Calculated properties

[rev-vdW-DF2] Pd substituting for one Ir atom at a depth of 2.3 Å in Al/Ir-terminated IrAl(110) (remark: this method missed its lab check on pure metals): substitution energy (Pd taken from solid Pd, Ir returned to solid Ir) = 0.01 eV, segregation energy (from the like site 4.4 Å deep, negative if this site is favored) = -0.36 eV
[r²SCAN+rVV10//rev-vdW-DF2] dissociation of adsorbed HCOOH into adsorbed COOH and H on Ru(0001) with 1.3 preadsorbed Cp ligands per nm², 1.59 nm² cell (remark: the same calculation in rev-vdW-DF2 missed its lab check on clean surfaces' barriers; the clean surface's cell may differ in width): energy of the transition state less that on the clean surface, both relative to the gas = 0.06 eV
[HSE06 on r²SCAN geometries] amorphous In-Ga-Zn oxide (In:Ga:Zn = 3:2:1), Zn atom (bonded to 4 O; 2.50 Å from the defect) at interstitial H (charge +1; as a hydroxyl; nearest metals Zn at 2.4 Å, In at 2.5 Å, Zn at 2.5 Å, Ga at 2.6 Å and Zn at 2.7 Å) (remark: such values missed their lab check; a learned potential made the glass): quadrupole coupling C_Q of ⁶⁷Zn = 30.5 MHz
[optB86b-vdW on r²SCAN geometries] Zr (P63/mmc), dissolved Bi (remark: the same calculation in r2SCAN missed its lab check on differences between solutes): equilibrium activation energy of diffusion by vacancies, from its most stable site = 2.62 eV
[HSE06-D3(BJ)//r²SCAN+rVV10 with a ωB97M-V cluster correction] Ge(111) surface with each topmost Ge atom bonded to one H atom, etch step (*Ge)GeH2(OH) + HCl(g) → *GeH + GeH2Cl(OH)(g) (HCl breaking the last Ge-Ge back bond), 1.25 nm² cell (remark: r2SCAN+rVV10 missed its lab check on barriers): activation barrier (from the adsorbed state) = 1.81 eV, transition-state energy (relative to the separated reactants) = 1.44 eV, reverse barrier (from the adsorbed products) = 1.87 eV
[r²SCAN] Pt (Fm-3m), Pt-site Se at the energy barrier top for 1/6[11-2] shear on (111) (remark: not checked against measurements; a lower structure may be missing): segregation energy (on the site nearest the fault plane, negative if bound) = -0.281 eV, change in the fault energy per 1% of sites (estimated for a dilute random solution) = -16.6 mJ/m²
[HSE06 (partly with r²SCAN force constants) + T-matrix and Boltzmann transport] gallium nitride GaN, niobium dopant on a gallium site, charge +1, 1 unpaired electron, no free-carrier scattering, 1e20 defects/cm³, averaged over directions (remark: the same calculation in r2SCAN missed its lab check on dopants that give free carriers; the defect's scattering is probably a little low; leaves out scattering by the defect's spin or reorientation; from a small supercell, whose images affect the defect strongly): lattice thermal conductivity at 300 K (free paths limited by boundaries to 20 nm) = 17.4 W/(m K), lattice thermal conductivity at 300 K (free paths limited by boundaries to 100 nm) = 38.4 W/(m K), lattice thermal conductivity at 300 K (free paths limited by boundaries to 1000 nm) = 66.4 W/(m K)
[rev-vdW-DF2] a layer of atomic N on the Sc-terminated ScSi(010) surface, axes c < a < b, 10.3 N atoms/nm² (remark: this method missed its lab check on pure metals): mean adsorption energy per N atom (N taken from gaseous NH3 minus 3/2 H2, negative if exothermic) = -0.46 eV